Simulation summary

Task: estimate the LDA on r2SCAN+rVV10 geometries result for a free-standing (-111) slab of monoclinic (P21/c) Hf₀.₅Zr₀.₅O₂ with 6 cation layers (layered Hf/Zr ordering, 2 adsorbed H₂O per face, 44 Å² surface cell) (remark: not checked against measurements; sensitive to the arrangement of H).
Answer: magnitude of the vacuum potential step across the slab 0.03 eV